Calculated properties

At the r²SCAN+rVV10 level, Rb2HgI4 in P2_1 shows a magnetic moment per atom of 0.00 μB per atom.

At the r²SCAN+rVV10 level, BiSeI in P3m1 shows a magnetic moment per atom of 0.00 μB per atom.

At the r2SCAN level, LiPdGaF6 in P-31c shows a magnetic moment per atom of 0.00 μB per atom.

At the PBE level, NaFeO3 in R-3 shows a magnetic moment per atom of 0.00 μB per atom.